{"formula": "GeTe", "sg": "Pmc21", "case": "start: r²SCAN", "xc": "derived from G₀W₀@r2SCAN", "calculated G0W0 bandgap mismatch relative to a target of 0.8 eV [eV]": 0.21}
{"formula": "Se5Te", "sg": "P2, #3", "case": "start: r²SCAN", "xc": "derived from G₀W₀@r2SCAN", "calculated G0W0 bandgap mismatch relative to a target of 0.8 eV [eV]": 0.02}
{"formula": "As2Ge3Te6", "sg": "R-3m, #166", "xc": "derived from G₀W₀@r2SCAN", "calculated G0W0 bandgap mismatch relative to a target of 0.8 eV [eV]": 0.54}
{"formula": "As4Cd3Li2Si", "sg": "P-42m, #111", "case": "start: r²SCAN", "xc": "derived from G₀W₀@r2SCAN", "calculated G0W0 bandgap mismatch relative to a target of 0.8 eV [eV]": 0.17}